A (100)-cut slab of Ag4AuIn (~13 Å thick, indexed on the ordered crystal's axes, outermost Ag replaced by Cu) was studied in r2SCAN, where its calculated energy gap equals 0.0 eV.

Within HSE06, the (101) BeCu2I4 surface (I-42m) (5.3 Å thick film) is found to have a calculated energy gap of 4.1 eV.

Within sX-LDA, the (11-20) BaF6Pb surface (R-3) (7.4 Å thick film) is found to have a calculated energy gap of 5.6 eV.

Within HISS, HfSe6Ta2 (C2/m) is found to have a calculated energy gap of 0.0 eV.